First-principles data

According to PBE, the (103) surface of TiMo2 [I4/mmm] has a work function of 4.57 eV. At the r²SCAN+rVV10 level, the (010) face of PtGe2 [Pnnm] shows a work function of 4.71 eV. At the r2SCAN level, the (100) face of LaRhGe [P21/c] shows a work function of 2.89 eV. According to PBE, the (001) face of Rb2Pt2Sn [Immm] has a work function of 1.35 eV. At the PBE level, the (100) face of BaPtCd [Pnma] shows a work function of 2.18 eV. According to r²SCAN+rVV10, the (331) face of fluorite-type RhH2 has a work function of 4.96 eV. At the PBE level, the (110) face of CsCl-type ThBi shows a work function of 3.57 eV. At the PBE level, the (10-11) face of ThGa2 [P6/mmm] shows a work function of 3.92 eV. According to r2SCAN, the (001) face of Th2SbO2 [I4/mmm] has a work function of 4.60 eV. At the r2SCAN level, the (112) face of Sr2Pd2Cd [Immm] shows a work function of 2.85 eV. According to r2SCAN, the (101) face of β-Mo2N has a work function of 3.87 eV. Experiment gives Mo2N (phase not stated) a work function of 5.33 eV. At the r²SCAN+rVV10 level, the (100) surface of ThPtAuGe2 [I4mm] shows a work function of 4.29 eV. According to r²SCAN+rVV10, the (110) face of TiVTc2 [Fm-3m] has a work function of 4.66 eV. At the r2SCAN level, the (0001) face of Th2Sb2N [P-3m1] shows a work function of 5.17 eV. According to PBE, the (10-12) surface of CsPtSb [P63/mmc] has a work function of 3.20 eV. According to PBE, the (110) face of B2 SmRh has a work function of 3.36 eV. At the r2SCAN level, the (114) face of Dy3Cu4Ge4 [Immm] shows a work function of 3.99 eV. According to r2SCAN, the (210) face of Ta5As4 [I4/m] has a work function of 3.88 eV. According to PBE, the (10-10) face of EuGe2-type BaSi2 has a work function of 2.38 eV. According to r2SCAN, the (201) surface of Ag3Sb [Pmmn] has a work function of 4.48 eV. According to r²SCAN+rVV10, the (100) face of YbPdBi [F-43m] has a work function of 4.15 eV. At the r2SCAN level, the (121) surface of La3Mg4Ge4 [Immm] shows a work function of 3.52 eV. At the r²SCAN+rVV10 level, the (001) surface of Nb3Rh2Pb2 [I4/mmm] shows a work function of 4.55 eV. At the r²SCAN+rVV10 level, the (01-11) face of SrAl2Ge2 [P-3m1] shows a work function of 3.43 eV.